Mn-Fe-Pt-Ni compound MnFe₂Pt₂Ni₇ in Pmmm, +1% uniaxial strain along [001] by DFT (PBE) → average volume per atom 12.2 Å³/atom